Calculated properties

hcp Au, gold-197 Mössbauer spectra | DFT (r2SCAN) | quadrupole splitting (QS) at the Au site 0.18 mm/s | EFG Vzz (Au) 1.73 ×10²¹ V/m² | electric field gradient asymmetry η at the gold nucleus 0.18
KLa2OsO6 (P21/c), 189Os Mössbauer spectrum | DFT (r2SCAN) | Mössbauer quadrupole coupling of osmium -5.32 mm/s | EFG Vzz (Os) -7.47 ×10²¹ V/m² | electric field gradient asymmetry η at the osmium nucleus 0.34